Q: What does GGA-PBEsol give for PdSi (space group Pnma) (MnP-type structure, axes b < a < c, in shear on (001) along [010], other stresses relaxed) (remark: not checked against measurements; the structure may change to another form before the highest stress; in r2SCAN an instability sets in before the peak)?
A: The engineering shear strain at the peak stress is 26.2 %.

Task: estimate the GGA-PBEsol result for TiN (space group Fm$\bar{3}$m) (in shear on (111) along [11-2], other stresses relaxed) (remark: not checked against measurements; in r2SCAN an instability sets in before the peak).
Answer: engineering shear strain at the peak stress 45.5 %

Q: What does RPBE give for MgF$_{2}$ (space group P4$_{2}$/mnm) (rutile-type structure, in shear on (110) along [001], other stresses relaxed) (remark: not checked against measurements)?
A: The engineering shear strain at the peak stress is 23.4 %.

Q: What does GGA-PBEsol give for ZrAl$_{3}$ (space group I4/mmm) (D023 structure, in shear on (010) along [100], other stresses relaxed) (remark: not checked against measurements)?
A: The engineering shear strain at the peak stress is 24.5 %.

Q: What does r²SCAN give for InAs (space group F$\bar{4}$3m) (in shear on (111) along [1-10], other stresses relaxed) (remark: not checked against measurements)?
A: The engineering shear strain at the peak stress is 31.5 %.

Q: What does r²SCAN give for TiO$_{2}$ (space group I4$_{1}$/amd) (anatase structure, in shear on (001) along [010], other stresses relaxed) (remark: not checked against measurements; in r2SCAN an instability sets in before the peak)?
A: The engineering shear strain at the peak stress is 24.5 %.

Q: What does GGA-PBEsol give for CoSi$_{2}$ (space group Fm$\bar{3}$m) (fluorite-type structure, in shear on (110) along [001], other stresses relaxed) (remark: not checked against measurements; in r2SCAN an instability sets in before the peak)?
A: The engineering shear strain at the peak stress is 33.2 %.

Q: What does GGA-PBEsol give for CdTe (space group F$\bar{4}$3m) (in shear on (001) along [100], other stresses relaxed) (remark: not checked against measurements)?
A: The engineering shear strain at the peak stress is 26.2 %.